Calculations on a Ta dopant on a W site adjacent to a N dopant on a S site in tungstenite (WS2) in P63/mmc (2H, expt. lattice constants, q = 0, Cs defect symmetry) with HSE06 yield a mean distance from N to 2 W neighbours (for the defect's N) of 1.983 Å.